amorphous In-Ga-Zn oxide (In:Ga:Zn = 4:1:1), O atom (bonded to 3 In and 1 Ga; 3.50 Å from the defect) at an O vacancy (charge +2; the missing O was bonded to 3 In and 2 Zn; nearest metals In at 2.3 Å, Zn at 2.5 Å, In at 2.5 Å, Zn at 2.5 Å and In at 2.6 Å) by r2SCAN (remark: not checked against measurements; a learned potential made the glass; includes a lasting rearrangement of the glass; without the cell's charged background, about 0.2 eV higher per unit of positive charge; with the core hole its sign may differ) -> initial-state O 1s core-level binding energy shift relative to the O average in the defect-free film 0.30 eV, initial-state chemical shift of the O 1s XPS binding energy from the same atom's defect-free value 0.08 eV
amorphous In-Zn oxide (In:Zn = 1:1), H atom (neighbours In at 1.93 Å (which has 5 O), In at 1.96 Å (5 O); nearest O at 2.72 and 2.72 Å) at an O vacancy holding one H (charge +1; as H on metal; the missing O was bonded to 3 In; nearest metals In at 1.9 Å, In at 2.3 Å, In at 2.6 Å, Zn at 3.3 Å and Zn at 3.3 Å) by r2SCAN (remark: such values missed their lab check, which had only other elements; a learned potential made the glass; includes a lasting rearrangement of the glass) -> ²H QCC (C_Q) 0.059 MHz, asymmetry η_Q of the quadrupole coupling tensor 0.05
TiHI3 + BH3 → TiH2I2 + BH2I (gas-phase ligand exchange) by ωB97M-V//ωB97X-D3(BJ) (remark: not checked against measurements) -> enthalpy of reaction at 298 K 106.3 kJ/mol, ΔG_rxn (100 °C, 1 bar) 95.8 kJ/mol, ΔG_rxn (200 °C, 1 bar) 92.2 kJ/mol, ΔG_rxn (300 °C, 1 bar) 88.4 kJ/mol, ΔG_rxn (400 °C, 1 bar) 84.4 kJ/mol
BN (space group F-43m, no. 216), C_B-V_B associate, charge 0, spin 1, about Cs symmetry, nucleus: B with 4 N at 1.51 to 1.58 Å, 3.04 Å from the atom with the most spin, mean of 2 alike by HSE06 -> ¹¹B quadrupolar coupling constant C_Q -0.46 MHz, asymmetry of the EFG tensor 0.54, atomic spin population (Voronoi partitioning) -0.008 electrons, s contribution to the site's PAW-sphere spin magnetisation -0.004 electrons, p-projected spin magnetization within the atom's PAW sphere -0.012 electrons
Σ5 (310)[001] symmetric tilt CSL boundary in L1₂ Al3Sc with Al substituted by Co, replacing the most tightly squeezed aluminum atom, one solute atom for every 1.06 nm² by r2SCAN (remark: not checked against measurements) -> E_seg relative to a substitutional site in bulk Al3Sc (negative if bound) -0.58 eV
ordered Hf0.5Zr0.5O2 (space group Pc, no. 7), Ga_Hf-Ga_Hf associate, polar orthorhombic phase, Hf and Zr in alternate (001) planes, charge -1, spin 1/2, about C1 symmetry, nucleus: Zr with 7 O at 2.03 to 2.29 Å, 2.19 Å from the atom with the most spin by HSE06 (remark: this charge is never the stable one) -> atomic spin population (Voronoi partitioning) -0.009 electrons, s contribution to the site's PAW-sphere spin magnetisation -0.001 electrons, d-projected spin magnetization within the atom's PAW sphere -0.007 electrons
[WO3(C2H4NO2)(OH)]²⁻(aq) + C2H5NO2(aq) ⇌ [WO3(C2H4NO2)2]²⁻(aq) + H2O, ligand, in any protonation state: glycinate by PBE0-D3(BJ)/SMD//B3LYP-D4 with no outer waters (remark: not checked against measurements, and ωB97M-V/SMD's mean absolute error on binding constants is 9.3 log units) -> logarithm of the equilibrium constant (log_10 K) at 25 °C 3.5
(0001) surface of β-Si3N4 bearing 6.0 F and 6.0 NH per nm², one impact of a neutral 25 eV Ar atom, incidence along the surface normal, impact parameter 0.15 Å with respect to H at height 0.7 Å and 0.52 Å with respect to N at depth 0.2 Å, surface temperature 0 K, depth counted downward from the top host atom by r²SCAN molecular dynamics (remark: one trajectory, not a mean) -> instantaneous slab kinetic energy (t = 218.7 fs) 5.97 eV, instantaneous slab kinetic energy (t = 259.7 fs) 4.57 eV